## Na₅BrI₄ (I4/mmm)
PBEsol+D3(BJ) results
formation energy: -1.76 eV/atom

## In₃P₂As (Imm2)
PBEsol results
formation energy: -0.20 eV/atom

## AlGaIn₃P₅ (R3m)
LDA results
volume: 22.8 Å³/atom

## AlIn₄CuS₈ (P4̄2m)
HISS+SOC results
theoretical band gap: 2.34 eV

## W₂NbHfC₄ (Cmmm)
PET-MAD-S 1.6 (machine-learned potential) results
shear modulus (Hill average): 148.2 GPa
Young's modulus (Hill average): 379.4 GPa
Poisson's ratio (Hill average): 0.280
longitudinal speed of sound in a polycrystal: 6.105 km/s
transverse speed of sound in a polycrystal: 3.374 km/s
elastic Debye temperature: 503.9 K

## Ag₂Au (C2/m), under biaxial strain of -0.75% in the (001) plane
r2SCAN results
lattice constant a: 10.76 Å
lattice constant b: 2.855 Å
lattice constant c: 7.013 Å
density: 13.22 g/cm³
mean distance to the nearest neighbour: 2.855 Å
shortest distance from Ag to its first shell of neighbours: 2.855 Å

## AlNi₄Y (Cmmm)
HSE06 results
elastic Debye temperature: 426.6 K
measured: AlNi4Y (Haucke compound, P6/mmm): Debye temperature 449.4 K (polycrystal, calorimetric, low-temperature calorimetry)

## CaRhP (P-6m2)
WC results
volume: 19.1 Å³/atom